- TaCl5 adsorbed on hydroxylated monoclinic ZrO2(-111), with 4.5 bridging OH per nm², coverage 0.75 per nm², intact: rev-vdW-DF2//r²SCAN+rVV10 (remark: not checked against measurements; a bond of the surface opens) adsorption energy, negative when adsorption is favourable -2.48 eV
- pristine Mo(110), C atom (bonded to H, 2 C and Mo, and to Mo of the surface; C-C 1.44 to 1.48 Å, C-Mo 2.40 Å, C-surface Mo 2.55 Å; one of 2 alike) of intact adsorbed Mo(C6H6)2, at a coverage of 0.89/nm²: r²SCAN+rVV10 (remark: partly dissociated, with a bond stretched by over 18%; at best metastable, as a reacted form is lower) interatomic distance between bonded C and H atoms 1.09 angstrom, height relative to the topmost heavy atom of the surface before adsorption 2.7 angstrom
- GaN:Se (P6₃mc) with [Se] = 9.2×10²⁰ cm⁻³ (2.08% of N sites), without spin-orbit coupling, periodic arrangement of neutral dopant atoms, undoped bulk r2SCAN cell dimensions: TASK on r²SCAN geometries (remark: the same calculation in HSE06 missed its lab check) optical band gap widening of the undoped host with the same number of electrons in the rigid-band model 1.313 eV, electron optical mass (pristine host, rigid-band model, same carrier concentration) 0.406 m_e, unscreened plasma energy of the undoped host in the rigid-band approximation at the same electron concentration 1.76 eV
- Ruddlesden-Popper phase Ba2ZrO4, P42/ncm phase under 0% (001) epitaxial strain, Ruddlesden-Popper aristotype axes chosen so that a ≤ b: GGA-PBEsol (remark: the same calculation in PBEsol on the r2SCAN+rVV10 structure missed its lab check; functionals give different space groups) aa component of the electronic dielectric tensor 4.52, electronic dielectric constant ε∞ along b 4.52, cc component of the high-frequency dielectric tensor ε∞ 4.65
- Ru monomer on W(100): transition-state theory on PBEsol with r²SCAN+rVV10's prefactor (remark: the same calculation in r2SCAN+rVV10 missed its lab check on barriers; the prefactor is assumed, and may be tenfold off) site-exchange rate per path with a top-layer atom, 25 °C 1.5e-16 s⁻¹, site-exchange rate per path with a top-layer atom, 100 °C 7.2e-11 s⁻¹, site-exchange rate per path with a top-layer atom, 250 °C 0.00021 s⁻¹, site-exchange rate per path with a top-layer atom, 400 °C 0.79 s⁻¹
- the gas-phase reaction PdCp(allyl) + H2O → Pd(allyl)(OH) + CpH: transition-state theory on ωB97M(2)//PBE0-D3(BJ) (remark: not checked against measurements; the saddle lies below the separated products; the barrier from the reactants' complex may be much higher) log10(k′/s⁻¹), with k′ the pseudo-first-order rate constant at 100 Pa co-reactant and 200 °C -7.7, log10(k′/s⁻¹), with k′ the pseudo-first-order rate constant at 100 Pa co-reactant and 300 °C -5.2, log10(k′/s⁻¹), with k′ the pseudo-first-order rate constant at 100 Pa co-reactant and 400 °C -4.1
- (101) surface of α-cristobalite SiO2 with a single-silanol density of 4.9 nm⁻², C atom (in C6H21HfN3O4Ta; bonded to 3 H and N; one of 6 alike) of the adsorbed product of the step Ta-O-H* + Hf(NMe2)4 → Ta-O-Hf(NMe2)3* + HNMe2 (earlier: TaCl5 binds at O-H and loses Cl as HCl, then H2O replaces the grafted group's Cl with OH, releasing HCl (four times)), at a coverage of 0.61/nm²: r²SCAN+rVV10 (remark: the product may have lower forms) interatomic distance between bonded C and H atoms 1.10 angstrom, interatomic distance between bonded C and N atoms 1.45 angstrom, height relative to the topmost heavy atom of the surface before adsorption 1.1 angstrom
- missing N atom at the 180° domain boundary on (10-10) in wurtzite-phase AlN, zigzag IDB* wall, defect charge q = +1, A_wall = 93 Å² per defect: PBEsol on r²SCAN+rVV10 geometries (remark: not checked against measurements; uncorrected for its images' field, which can attract the wall) binding energy between defect and domain wall, Eb > 0 for attraction 0.201 eV, defect energy offset between the two domains, magnitude 0.000 eV
- Si(111) with one Br bonded to every outermost Si atom, etch step (*Si)3SiBr + Br(g) → (*Si)2SiBr2 + *Si• (Br• breaking the Si-Si back bond), 1.15 nm^2 surface supercell: HSE06-D3(BJ)//r²SCAN+rVV10 (remark: this method missed its lab check on barriers; a higher saddle may lie on the way; a lower path may exist; its electronic state is in doubt; semilocal DFT tends to lower or remove radicals' barriers; the saddle covers only part of the step; without the halogen atom's spin-orbit coupling) transition state energy with respect to the separated reactants 2.17 eV
- freestanding (100)-oriented tetragonal Hf0.5Zr0.5O2 (P42/nmc) thin film with a thickness of 8 cation layers, Miller indices referred to a 3.6 × 3.6 × 5.2 Å cell, alternating Hf and Zr planes, 5 H2O adsorbed per 37 Å² cell on each surface: r²SCAN+rVV10 (remark: not checked against measurements; some molecules are loosely bound and turn easily; sensitive to the arrangement of H) mean cation Bader charge QB in cation layer 7 from the higher-vacuum-level side 2.68 e, mean cation Bader charge QB in cation layer 8 from the higher-vacuum-level side 2.65 e
- gas-phase dissociative ionization e⁻ + Al(MeCp)Me → Al(MeCp)⁺ + CH3 + 2 e⁻: ωB97M-V//ωB97X-D3(BJ) (remark: not checked against measurements) minimum energy thermochemically required for the reaction at 0 K 8.51 eV
- a-In-Zn-O (cation ratio In:Zn = 1:1), O atom (neighbours Zn at 1.98 Å (which has 4 O), Zn at 2.02 Å (4 O), Zn at 2.13 Å (4 O), In at 2.15 Å (6 O); 2.47 Å from the defect) at interstitial H (charge 0; as H on metal; nearest metals Zn at 1.7 Å, In at 2.1 Å, Zn at 2.4 Å, Zn at 2.9 Å and In at 3.0 Å): HSE06 on r²SCAN geometries (remark: a learned potential made the glass; the structure isn't a minimum in HSE06; this form is never the stable one in HSE06) ¹⁷O isotropic hyperfine coupling constant -24.0 MHz, principal value of A(¹⁷O) with the smallest magnitude -4.3 MHz, ¹⁷O hyperfine principal value (intermediate in magnitude) -4.5 MHz, largest-magnitude principal value of the ¹⁷O hyperfine tensor -63.2 MHz
- CH3CH2CH(ads) on β-Mo2N(001) (Mo/N-term.): rev-vdW-DF2 net Bader charge of the adsorbate -0.80 e, ΔΦ upon adsorption (1 adsorbate per 1.08 nm²) -0.38 eV, highest harmonic vibrational frequency of the adsorbate 3005 cm⁻¹
- Si–O bond-breaking reaction in the etching of SiO2 by aqueous HF2⁻ with NH4⁺, modeled by the Si(OH)F2-OSiH3 cluster, explicit solvation by 3 extra waters, 1 molar etchant in preassociated form, associative channel, distinct from the lowest channel identified: LC-ωPBE-D3(BJ)/SMD//B3LYP-D4 (remark: this method missed its lab check) free energy of activation ΔG_act (25 °C, max. rise from reactants or any prior minimum) 43.5 kJ mol⁻¹
- e + ZrCl(NH2)2 → NH2 + ZrCl(NH2)+ + 2e (dissociative ionization, gas phase): ωB97M-V//ωB97X-D3(BJ) (remark: not checked against measurements) minimum energy thermochemically required for the reaction at 0 K 11.09 eV
- pair of neutral Tc and Pb atoms in vacuum, lowest-energy electronic state found: scalar-relativistic r²SCAN energy difference ΔE between the second-lowest and lowest electronic configurations found at a separation of 0.4 Å 0.29 eV, energy difference ΔE between the second-lowest and lowest electronic configurations found at a separation of 0.45 Å 0.03 eV, energy difference ΔE between the second-lowest and lowest electronic configurations found at a separation of 1.2 Å 0.97 eV, energy difference ΔE between the second-lowest and lowest electronic configurations found at a separation of 1.5 Å 0.16 eV, energy difference ΔE between the second-lowest and lowest electronic configurations found at a separation of 1.6 Å 0.22 eV, energy difference ΔE between the second-lowest and lowest electronic configurations found at a separation of 1.8 Å 0.01 eV
- step in which adsorbed CH2C(C)CH2O and adsorbed O react to give adsorbed CH2C(C)CHO and adsorbed OH on Ru(10-15): rev-vdW-DF2 (remark: this method missed its lab check) transition-state energy relative to the separately adsorbed reactants 1.49 eV
- amorphous InGaZnO_x (In/Ga/Zn molar ratio 3/1/2), Zn atom (bonded to 4 O; 3.15 Å from the defect) at interstitial H (charge -1; as a hydroxyl; nearest metals Zn at 2.4 Å, Zn at 2.4 Å, Zn at 2.6 Å, In at 2.6 Å and In at 2.7 Å): r²SCAN (remark: such values missed their lab check; a learned potential made the glass; it may ionize in a larger cell; metals trap two of the electrons, and in HSE06 such forms are almost never as stable as charge +1) zinc-67 quadrupolar coupling C_Q 8.6 MHz, quadrupole asymmetry parameter η 0.46
- single Nb atom on a freestanding h-BN sheet, one layer thick, with one N atom removed: RPBE on r²SCAN+rVV10 geometries (remark: the same calculation in r2SCAN+rVV10 missed its lab check) ETS (through-sheet penetration, free atom = 0) -0.72 eV, energy at the through-sheet saddle point with respect to an adatom on the defect-free sheet -0.26 eV
- splitting of adsorbed CH into C and H adatoms on N/Ti-terminated TiN(100): r²SCAN+rVV10//rev-vdW-DF2 (remark: the same calculation in rev-vdW-DF2 missed its lab check) activation energy from the adsorbed reactant 1.50 eV
- CHOH* → HCO* + H* on Co(0001): optB88-vdW//rev-vdW-DF2 (remark: the same calculation in rev-vdW-DF2 missed its lab check) activation energy from the adsorbed reactant 0.72 eV
- substitutional Cl at the Si site 3.0 Å below the Co/Si-terminated CoSi(100) surface: RPBE on rescaled rev-vdW-DF2 geometries (remark: the same calculation in rev-vdW-DF2 missed its lab check on pure metals; the clean slab may be magnetic) reaction energy for substituting Cl for Si, consuming HCl(g) and yielding ½ H2(g) and Si(s) 5.15 eV
- Si0.5Ge0.5(100)-(2×1), with one H on each dimer atom, etch step (*Ge)(*GeH)(*Si)SiF + HF(g) → (*GeH)(*Si)SiF2 + *GeH (HF breaking the Si-Ge back bond), at the Si that starts bonded to F at 1.61, Si at 2.36, Ge at 2.39 and Ge at 2.46 Å, whose 2.39 Å bond breaks, 1.22 nm² cell: r²SCAN+rVV10 (remark: this method missed its lab check on barriers; one random arrangement of the alloy) barrier height ΔE‡ above the adsorbed pre-reaction complex 1.46 eV, TS energy relative to isolated reactants 1.07 eV, backward activation energy Ea,b 1.77 eV
- ZnSe (#216), (111) coherent twin boundary, rotational twin, 3% compressive strain normal to the plane, including the work against the corresponding constant stress: HSE06 on r²SCAN geometries (remark: not checked against measurements) fault energy per unit area 9.9 mJ/m²
- tetragonal SnO, Ru_Sn center: r²SCAN+rVV10 ruthenium Bader net charge at a total defect charge of 0 1.01 e
- H adsorbed on a freestanding MoSe2 monolayer, surface coverage 0.66 /nm²: r²SCAN+rVV10 E_def(surface) 0.28 eV, adsorbate-surface interaction energy E_int at the adsorbed geometry -1.34 eV, change in nonlocal dispersion energy on adsorption -0.04 eV, ΔZPE of adsorption 0.18 eV, highest harmonic wavenumber of the adsorbate 1164 cm⁻¹
- amorphous In-Ga-Zn oxide (In:Ga:Zn = 4:2:3), Zn atom (bonded to 5 O; 3.59 Å from the defect) at an O vacancy holding one H (charge +1; as H on metal; the missing O was bonded to 3 In; nearest metals In at 2.1 Å, In at 2.2 Å, In at 2.4 Å, In at 3.1 Å and In at 3.2 Å): r²SCAN (remark: not checked against measurements; a learned potential made the glass; without the cell's charged background, about 0.2 eV higher per unit of positive charge; with the core hole its sign may differ) initial-state Zn 1s core-level binding energy shift relative to the Zn average in the defect-free film -0.25 eV, initial-state Zn 1s core-level shift (CLS) from the same atom's binding energy in the pristine structure 0.07 eV
- the reaction Al(CH3)2ClF* → Al(CH3)ClF* + CH3* on Al/Ir-terminated IrAl(110): optB88-vdW//rev-vdW-DF2 (remark: the same calculation in rev-vdW-DF2 missed its lab check; the saddle has no imaginary mode on a rigid slab; the barrier may be too low, as DFT didn't follow the whole path) activation energy from the adsorbed reactant 0.00 eV
- loss of one H atom from adsorbed Si3H8 to the surface, forming SiH3SiH2SiH2* and H*, on Si-terminated Mo3Si(110): rev-vdW-DF2 (remark: not checked against measurements; an adsorbate has partly split) reaction energy for separately adsorbed reactants and products -0.06 eV
- the gas-phase reaction SnCl3(OEt) → SnHCl3 + MeCHO: PBE0-D3(BJ) (remark: not checked against measurements) reaction enthalpy ΔHr at T = 298 K 85.4 kJ mol⁻¹, entropy change of the reaction at 298 K and 1 bar 164 J/(mol K)
- Mg-doped antipolar orthorhombic Pbca ZrO2 with 3.12% Mg on the cation sites and 1.56% charge-compensating O vacancies on the O sites, on a (001) polar-phase template at +3% epitaxial strain, in its own energetically favored orientation, one Zr31MgO63 quasirandom configuration: DFT-LDA (remark: not checked against measurements) ΔE vs. polar Pca21 film -28.2 meV per formula unit
- an adlayer of SiF on Rh(211), 1.07 nm² cell: r²SCAN+rVV10//rev-vdW-DF2 (remark: the surface itself rearranges; at best metastable in rev-vdW-DF2; a forced packing, past saturation; the slab's lower magnetic state isn't used) Ē_f per adsorbate (θ = 13.1 nm⁻², zero of energy: HF(g), SiH4(g), H2(g)) -2.88 eV